Calculated properties

Compound & System & Method & Remark & Result \\
\hline
W substituting for Ir at the Σ3 (111)[1$\bar{1}$0] symmetric tilt grain boundary in IrAl with the CsCl structure & one segregated atom for every 0.62 nm² of boundary & r²SCAN & not checked against measurements & E$_{seg}$,min (from a substitutional site in bulk IrAl, negative if bound) 0.49 eV \\
Si in place of Al at the IrAl(110) / TaN(0001) (WC-type, Ta-terminated) coincidence interface & substituting at the Al site of greatest compression, areal density one solute per 1.14 nm², 9:16 cell matching, rotation angle 5.9°, TaN in-plane strains of -0.4% and -4.2% & r²SCAN & not checked against measurements; an idealized interface, with no sites tried inside the TaN & energy change on moving the solute from a substitutional site in bulk IrAl to the segregation site -0.50 eV \\
Cu substituting for Al at the coincidence interface of IrAl(110) with O-terminated α-quartz SiO2(0001) & substituting for Al 1.0 Å from the interface plane, one solute atom per 1.27 nm², matched at 10:6 surface cells, rotated by 0°, SiO2 strained by 1.4% and -0.6% & r²SCAN & not checked against measurements; an idealized interface, with no sites tried inside the SiO2; the partner has distorted; the host has moments that may be an artifact & energy change on moving the solute from a substitutional site in bulk IrAl to the segregation site 1.65 eV \\